DFT results

DFT-r2SCAN predicts that Al₄Ga [No. 166] has a density of 3.65 g/cm³, an energy above competing phases of 36 meV/atom, a cohesive energy of 3.41 eV/atom and a states at Fermi level of 0.40 per eV per atom.
DFT-r2SCAN gives CoPd₃ [No. 194] a formation energy of 0.02 eV per atom.
AMSET without the carriers' screening of phonons (r²SCAN's bands fitted to HSE06's, with spin-orbit coupling) gives Co₂Cu₂Sb₄Ti₃ [No. 115] (temperature: 300, bands: hse06, carriers: electrons, doping: 19) a Seebeck coefficient with 10¹⁹ electrons per cm³ at 300 K by AMSET of -377 μV/K.
DFT-PBEsol gives Al₉GaNi₆Tb₂ [No. 191] a volume of 15.0 Å³ per atom.
Boltzmann equation in r²SCAN+U predicts that Cu₆LuO₂₂Ta₇ [No. 5] (temperature: 300) has a mean lattice thermal conductivity in r2SCAN+U at 300 K of 1.99 W/(m K), a lattice thermal conductivity in its worst direction at 300 K by the Boltzmann equation in r2SCAN+U of 1.59 W/(m K), a ratio of the best direction's lattice thermal conductivity to the worst's at 300 K by the Boltzmann equation in r2SCAN+U of 1.42, a mean width of the phonons, as a share of their frequency, in r2SCAN+U at 300 K of 3.3 % and a share of the lattice thermal conductivity that is tunnelling between modes at 300 K by the Boltzmann equation in r2SCAN+U of 40.37 %.
DD-r²SCANH with spin-orbit coupling gives AlMg₂NbO₆ [No. 146] an excess of the least direct gap over the band gap by DD-r2SCANH of 0.00 eV.
DFT-r2SCAN gives BeMgS₂(120) surface [No. 33] a surface energy of 0.59 J/m².
DFT-r2SCAN predicts that CuKSe₂Te₂ [No. 4] has a formation energy of -0.45 eV per atom.